Calculated properties

Y4Pt (I4/m) by DFT (r2SCAN) → nearest-neighbour Y–Pt distance 2.99 angstrom
MgAg2In (Fm-3m) by DFT (r2SCAN) → nearest-neighbour Ag–In distance 2.90 angstrom, nearest-neighbour Mg–Ag distance 2.90 angstrom
CaZn9Al2 (I41/amd, #141) by DFT (r2SCAN) → first-neighbor distance r(Zn–Zn) 2.56 angstrom, nearest-neighbour Zn–Al distance 2.61 angstrom, nearest-neighbour Ca–Zn distance 3.27 angstrom
MgMnTe2 (R3m, #160) by r²SCAN+rVV10 → nearest-neighbour Mn–Te distance 2.72 angstrom, nearest-neighbour Mg–Te distance 2.77 angstrom
Rb2KAlF6 (Fm-3m) by DFT (r2SCAN) → nearest-neighbour Al–F distance 1.82 angstrom, nearest-neighbour K–F distance 2.51 angstrom, nearest-neighbour Rb–F distance 3.08 angstrom
CsTl2AtF2 (P21/m, #11) by r²SCAN+rVV10 → nearest-neighbour Tl–F distance 2.42 angstrom, nearest-neighbour Cs–F distance 2.90 angstrom, nearest-neighbour Tl–At distance 3.49 angstrom
La2SbN (Pnma, #62) by r²SCAN+rVV10 → nearest-neighbour La–N distance 2.23 angstrom, nearest-neighbour La–Sb distance 3.21 angstrom
Sc3PtGa3Ge2 (P-62m, #189) by DFT (r2SCAN) → nearest-neighbour Ga–Ge distance 2.59 angstrom, nearest-neighbour Pt–Ga distance 2.60 angstrom, nearest-neighbour Sc–Pt distance 2.78 angstrom